DFT results

Task: estimate the HSE06 on r2SCAN+rVV10 geometries result for Mg substituting for Zn paired with an O vacancy at the 180° domain wall on (21-30) in wurtzite ZnO (kinked IDB*, kink spacing 2½ cells, migrating by kink motion, charge state 0, defect at fractional coordinates (0.333, 0.667, 0) and (-0.333, 0.333, 0) of the nonpolar parent cell, one defect per 89 Å² of wall) (remark: not checked against measurements).
Answer: maximum cumulative energy rise as the domain wall passes the defect, easier direction 0.640 eV, overall migration barrier of the domain wall past the defect in the harder direction 0.640 eV and E$_b$ of the pristine domain wall (same wall area) 0.486 eV

Q: What does r2SCAN on r2SCAN+rVV10 geometries give for tetragonal PbTiO$_3$:N (N_O at a head-to-tail 90° DW, wall plane (101)) (defect of charge -1 located at (0.5, 0.5, 0) in the paraelectric parent cell, one per 89 Å² of wall area) (remark: not checked against measurements; the periodic cell distorts the wall's potential step; uncorrected for its images' field, which can attract the wall; a lower bound)?
A: The maximum cumulative energy rise as the domain wall passes the defect, easier direction is 0.109 eV and the overall migration barrier of the domain wall past the defect in the harder direction is 0.118 eV.